First-principles data

Q: What does HSE06 ΔSCF on r²SCAN geometries give for Mg on Si's site next to O on N's site in β-Si3N4 (space group P63/m) (charge -1, on the N site with 3 Si at 1.73 Å, atom: O with 2 Si at 1.68 to 1.69 Å and 1 Mg at 1.98 Å, part of the defect) (remark: such values missed their lab check)?
A: The O 1s BE shift referenced to the oxygen-on-nitrogen defect with charge +1 is -1.97 eV.

Task: estimate the r²SCAN result for antipolar orthorhombic (Pbca) HfO2 co-doped with 3.12 cat.% La and 3.12 cat.% Ta (zero stress, one Hf30LaTaO64 special quasirandom structure (SQS)) (remark: not checked against measurements).
Answer: relative energy with respect to the ferroelectric Pca2_1 phase -15.9 meV per formula unit

Task: estimate the r²SCAN on r²SCAN+rVV10 geometries result for an F atom (bonded to Ti, and to Si of the surface; one of 2 alike) of intact adsorbed TiF4 on CoSi2(111) without adsorbates, its outer trilayer consisting of one Co plane between two Si planes (surface concentration Γ = 0.91 nm⁻²).
Answer: F Bader charge (ground state) -0.83 e, atoms-in-molecules (AIM) charge on F with the core vacancy present and its charge counted -0.10 e and change in adsorbate Bader electron population from the ground state to the core-hole state (overestimates electron transfer) 0.43

Task: estimate the LAK on r²SCAN geometries result for an In atom (bonded to 5 O; 3.98 Å from the defect) at an O vacancy (charge 0; the missing O was bonded to 1 In, 1 Ga and 2 Zn; nearest metals In at 1.6 Å, Zn at 1.8 Å, Ga at 2.3 Å, Zn at 2.8 Å and Ga at 3.4 Å) in melt-quenched amorphous InGaZnO4 (quench rate 270 K/ps) (remark: such values missed their lab check, which had only other elements; a learned potential made the glass).
Answer: ¹¹⁵In quadrupolar coupling constant C_Q 229 MHz

Q: What does PBEsol give for Ca-Ta co-doped wurtzite AlN with 33.3% Ca and 16.7% Ta on the cation sites (zero external stress, random alloy modelled by one Al24Ca16Ta8N48 SQS, no domain walls) (remark: not checked against measurements)?
A: The piezoelectric constant e31 is -0.41 C m⁻², the piezoelectric constant e15 is -0.27 C m⁻² and the clamped-film piezoelectric coefficient e31,f is -2.15 C m⁻².

Q: What does r²SCAN give for an O atom (bonded to 1 In and 2 Ga; 3.31 Å from the defect) at an O vacancy holding one H (charge +1; as H on metal; the missing O was bonded to 1 In, 1 Ga and 1 Zn; nearest metals Ga at 1.7 Å, Zn at 1.9 Å, In at 2.9 Å, Zn at 3.5 Å and Ga at 3.5 Å) in amorphous mixed oxide of indium, gallium and zinc in the atomic proportions 1:2:1 (remark: not checked against measurements; a learned potential made the glass; includes a lasting rearrangement of the glass; without the cell's charged background, about 0.2 eV higher per unit of positive charge; with the core hole its sign may differ)?
A: The initial-state O 1s core-level binding energy shift relative to the O average in the defect-free film is -0.20 eV and the O 1s binding energy shift without final-state effects, relative to the same atom in the absence of the defect is -0.13 eV.

Task: estimate the HSE06 result for missing O atom with H added, near the boundary of amorphous Al2O3 on amorphous SiO2 (depth in a-Al2O3 = 0.6 Å, relative to interface 1) (remark: one site in one model; includes a wider rearrangement of the stack; not checked against measurements).
Answer: H dissociation energy to interstitial H 3.6 Å into a-SiO2, E_F at mid-gap of a-Al2O3 2.26 eV and binding energy of H relative to interstitial H at 3.6 Å into the amorphous SiO2, positive for bound, E_F at the a-Al2O3 CBM 0.83 eV

Task: estimate the HSE06 result for a Mo-for-Si substitution in 4H-silicon carbide (space group P6_3mc) (at a cubic (k) Si lattice site, total spin moment 2 μB in the 0 charge state and 3 μB in the -1 charge state) (remark: the spin is unsure; such values missed their lab check).
Answer: emission linewidth at 0 K for hole capture by the -1 charge state 0.37 eV